crystal & system & theory & remark & result \\
\hline
the reaction CH3CHCH* → CH3CCH* + H* on Si-terminated Mo3Si(110) & - & RPBE//rev-vdW-DF2 & not checked against measurements & reaction energy for separately adsorbed reactants and products 0.43 eV \\
reaction CH$_3$CHC(O)CHCCHCHCH* + O* → CH$_3$CHC(O)CHCCHCHC* + OH* on the Ru(0001) surface & - & optB88-vdW//rev-vdW-DF2 & not checked against measurements & reaction energy for separately adsorbed reactants and products 0.41 eV \\
the reaction Pt(Cp)* + H* → Pt* + CpH* on Si-terminated PtSi(011) (axes b < a < c) & - & rev-vdW-DF2 & this method puts whole depositions too far uphill & reaction energy for separately adsorbed reactants and products 0.10 eV \\
fluorosilicate glass (SiOF) with 7 atomic percent fluorine (model composition Si$_{36}$F$_8$O$_{68}$) & reaction Si-O + H2O → Si-OH + H-O of one molecule with one Si-O bond, breaking one 1.63 Å bond picked so that both TS and product lie low in energy, where the target Si has 4 bonds to O and the outgoing O has 2 to Si meeting at 123° & rev-vdW-DF2 on r²SCAN+rVV10 geometries & the same calculation in r2SCAN+rVV10 missed its lab check on reaction energies; the glass is a bond-switching model & energy of reaction from the separated gas molecule and glass, negative when energetically favored -0.42 eV \\